Calculations on InGa2Al3N6 (space group P3m1) with GGA-PBEsol yield a volume of 11.6 Å³/atom.
Calculations on lutetium orthoniobate (space group P-4m2) with r²SCAN (remark: doubtful) yield a mean electron effective mass of 0.68 m_e.
Calculations on AgHgAsS3 (space group Cc) with GGA-PBE yield a mean electron effective mass of 0.57 m_e.
Calculations on ordered Mg0.5Cd0.5S (space group R-3m) (uniaxially strained by -0.8% along [11-20]) with GGA-PBE yield a calculated band gap of 1.34 eV.
Calculations on ordered Ga0.5Al0.5P0.5As0.5 (space group P3m1) ((0001) in-plane biaxial strain of -0.5%) with GFN1-xTB (tight binding) yield a volume of 22.2 Å³/atom.
Calculations on BaGa2H2 (space group P-3m1) (-1.5% uniaxial strain along [0001]) with vdW-DF-cx yield a density of states within about 0.2 eV of the Fermi level of 0.043 states/eV per atom, an energy relative to the unstrained cell of 0.622 meV/atom and a uniaxial stress, positive in tension of -0.796 GPa.
Calculations on Pb3CdSn2Se6 (space group Cmmm) (fixed Pb3CdSn2S6 cell) with MS2 (remark: doubtful) yield a density of states within about 0.4 eV of the Fermi level of 0.078 states/eV per atom.
Calculations on heptascandium decachloride (space group C2/m) ((001) in-plane biaxial strain of -1.5%) with GGA-PBEsol yield a longest distance from Sc to its first shell of neighbours of 2.653 Å and a strain normal to the (001) plane of 1.075 %.
Calculations on CoNi2Cu2 (space group R3m) (at 10 GPa) with GGA-PBEsol yield a net magnetic moment of 0.42 μB/atom.
With GGA-PBEsol, we obtain for NaAgCl2 (space group P4/mmm) ((110) in-plane biaxial strain of +1.6%) a strain normal to the (110) plane of -1.249 %.
Calculations on Al2BN3 (space group P3m1) (at 6 GPa) with GGA-PBEsol (remark: doubtful) yield a mean electron effective mass of 0.56 m_e.
With GGA-PBEsol, we obtain for Ru2NiAl3 (space group Cmmm) ((001) in-plane biaxial strain of +0.75%) a volume of 12.8 Å³/atom.